Computed values

1. Al5B2P5As2 (Imm2, orthorhombic): BLYP orientationally averaged effective hole mass (harmonic average) 0.422 m_0
2. InBN2 (R3m, rhombohedral): SCAN orientationally averaged effective hole mass (harmonic average) 0.353 m_0
3. Rb2SI4 (I4/mmm, tetragonal): rSCAN (remark: doubtful) orientationally averaged effective hole mass (harmonic average) 3.995 m_0
4. calcium stannate (R-3, rhombohedral), +0.75% shear strain between [0001] and [1-100]: HSE (remark: doubtful) orientationally averaged effective hole mass (harmonic average) 2.144 m_0
5. LiTePSe (R3m, rhombohedral): mBJ orientationally averaged effective hole mass (harmonic average) 0.080 m_0
6. Hg2SiTe4 (I-42m): vdW-DF2 (remark: doubtful) orientationally averaged effective hole mass (harmonic average) 0.399 m_0
7. Al2TeSe2 (P1, triclinic): AM05 (remark: doubtful) orientationally averaged effective hole mass (harmonic average) 0.588 m_0
8. Al4GaNP4 (Imm2, orthorhombic), +2% uniaxial strain along [001], other dimensions held: PBEsol+D3(BJ) orientationally averaged effective hole mass (harmonic average) 0.432 m_0